DFT results

1. Na2MgHgP [P4/nmm]: r2SCAN+rVV10 calculated band gap 0.00 eV
2. K2NiC2 [P-3m1]: r2SCAN+rVV10 energy of formation 0.08 eV per atom
3. B2 IrAl [Pm-3m]: LDA depth of absorption at 30.4 nm by TDDFT 23.2 nm, depth of absorption at 58.4 nm by TDDFT 7.2 nm, reflectance at 30.4 nm by TDDFT 1.04 %, reflectance at 58.4 nm by TDDFT 25.2 %
4. AuSn3Sb6 [R-3m]: r2SCAN calculated band gap 0.00 eV
5. Ti2Si2N5 [R-3m]: r2SCAN+rVV10 density 4.09 g/cm³, cohesive energy 6.37 eV/atom, states at Fermi level 0.14 per eV per atom
6. Co2AlSi2 [P-3m1]: r2SCAN+rVV10 energy of formation -0.46 eV per atom
7. HfNI [Pmmn]: a fit to the RPA's screening (on r2SCAN's bands) inverse range of the screening 1.26 Å⁻¹
8. Sb4O5 [P3m1]: r2SCAN with independent particles and HSE06's gap, at long wavelengths long-wave birefringence by independent particles 0.002, long-wave refractive index by independent particles 2.15
9. Rb2Hg3Sn2F12 [C2/m]: an independent-particle absorption spectrum (r2SCAN+rVV10, shifted to HSE06's gap) birefringence at 589 nm 0.557, refractive index at 589 nm 1.90, calculated height of the onset of absorption above the band gap 0.14 eV
10. ScCuBe [P-6m2]: r2SCAN net moment 0.00 μB per atom
11. shandite-type Ni3Sn2S2 [R-3m]: r2SCAN+rVV10, from the optical spectrum plasma energy of the free electrons 3.43 eV
12. CaSn(AsO4)2 [C2/m]: r2SCAN with independent particles and HSE06's gap, at 589 nm birefringence at 589 nm, if that lies below the direct gap 0.059, refractive index at 589 nm, if that lies below the direct gap 1.78
13. Pb2(BO3)I [P321]: r2SCAN, static, by perturbation theory powder-averaged static d 3.09 pm/V, largest static d for like polarisations 4.48 pm/V
14. BaCaSi [P4/nmm]: r2SCAN density 3.37 g/cm³, energy above competing phases -40 meV/atom, cohesive energy 3.47 eV/atom
15. LiLa2SbO6 [C2/m]: r2SCAN electronic permittivity by r2SCAN 4.22
16. Li2LaIn [Fm-3m]: r2SCAN energy of formation -0.41 eV per atom